We ran r2SCAN on V2Cu2O7 [C2/c] and found that its distance to the next valence band of its spin is 0.14 eV. We ran r2SCAN on Co2CaB6 [Immm] and found that its unscreened plasma energy of free electrons is 1.84 eV, its least unscreened plasma energy over polarisations is 1.44 eV, its lowest plasmon is 20.65 eV, its plasmonic quality −ε1/ε2 at 633 nm is 0.03, its sunlight absorbed by an opaque piece is 49 % and its daylight through a 10 nm film is 35 %. When Mn2TbSi2 [I4/mmm] is calculated with r2SCAN, the interband ε2 (0.5 eV) is 42, the interband ε2 (0.75 eV) is 26, the interband ε2 (1 eV) is 26, the interband ε2 (1.25 eV) is 23, the interband ε2 (1.5 eV) is 22 and the interband ε2 (2 eV) is 17. We ran r2SCAN on RuSrO3 [Cm] and found that its net magnetic moment is 0.00 μB/atom. Experimentally, RuSrO3 (GdFeO3-type orthorhombic perovskite, Pnma) has a saturation moment per atom of 0.32 μB (approximate). When CdBaPoO [P63mc] is calculated with r²SCAN+rVV10, the field gradient Vzz (Ba) is 15.7 ×10²¹ V/m², the field gradient's asymmetry (Ba) is 0.00, the quadrupole coupling size (Ba) is 89.5 MHz, the highest NQR line (Ba) is 44.8 MHz, the field gradient Vzz (Cd) is -11.1 ×10²¹ V/m² and the field gradient's asymmetry (Cd) is 0.00. When RhNi3Sc2 [R-3m] is calculated with r2SCAN, the field gradient Vzz (Sc) is 0.76 ×10²¹ V/m², the field gradient's asymmetry (Sc) is 0.00, the quadrupole coupling size (Sc) is 4.02 MHz, the highest NQR line (Sc) is 0.862 MHz, the field gradient Vzz (Ni) is -3.39 ×10²¹ V/m² and the field gradient's asymmetry (Ni) is 0.28. When Ca6As3O2 [I4/mmm] is calculated with r2SCAN, the width of hyperbolic range is 0.00 eV and the mean interband ε2 from 800 to 2500 nm is 5.4. We ran r2SCAN on LaAuZnIn [F-43m] and found that its states at the Fermi level is 0.42 per eV per atom.